Simulation summary

| Formula | Space group | System | Theory | Result | experiment |
|---|---|---|---|---|---|
| La4Os6O19 | I23 | - | r2SCAN | calculated density 8.97 g/cm³; signed distance to the hull of all other phases (positive above) -27 meV/atom; atomisation energy per atom 6.18 eV per atom; DOS at EF 0.03 per eV per atom | - |
| PoTe | Fm-3m | - | r2SCAN+rVV10 | bulk modulus 55 GPa | - |
| Pb2BiSn2PTe4 | Cm | - | r2SCAN | bulk modulus 31 GPa | - |
| AgMg2InTe4 | I-42m | - | HSE06 with spin-orbit coupling where it matters, averaged at 300 K, over all directions | HSE06 mean hole effective mass mh* 0.69 m_e | - |
| cadmium telluride (CdTe) | - | temperature: 300 | Boltzmann equation in the hybrid HSE06 | average lattice thermal conductivity at 300 K from the Boltzmann transport equation (HSE06) 6.83 W/(m·K); lattice thermal conductivity along the least conductive direction at 300 K (BTE, HSE06) 6.83 W/(m·K); ratio of largest to smallest principal lattice thermal conductivity at 300 K from the phonon Boltzmann equation at the HSE06 level 1.00; avg. phonon linewidth/frequency (300 K, BTE, HSE06) 2.20 % | thermal conductivity 0.06 W/(cm K) (zincblende) |
| KNbTe2 | P31m | - | r2SCAN+rVV10 | calculated density 5.50 g/cm³; signed distance to the hull of all other phases (positive above) 56 meV/atom; atomisation energy per atom 3.95 eV per atom | - |
| Al3BC | Pnma | - | HSEsol | calculated band gap 0.97 eV | - |
| Na2AgPS4 | Pmn21 | gap: HSE06, wavelength: 193, period: 100, width: 30, height: 150 | Meep, on r2SCAN with the gap of HSE06 | polarization extinction ratio (PER) of the wire grid at 193 nm 47.7 dB; 193 nm transmittance as a wire-grid polarizer 27 % | - |